compound, system, method, remark, bond distance R(Si–O) [Å], smallest bonded Si–C distance [Å], length of the longest silicon–carbon bond [Å], Δz above the uppermost heavy atom of the adsorbate-free surface [Å]
"dried amorphous SiO2, with strained, exposed Si and 1.4 free OH per nm²", "Si atom (bonded to O and 3 C) of intact adsorbed SiMe3(OEt), coverage 0.69 per nm²", r2SCAN+rVV10, "one small patch, and a learned potential made the glass; the surface is metastable, as it has a lower form", 1.75, 1.84, 1.86, 1.3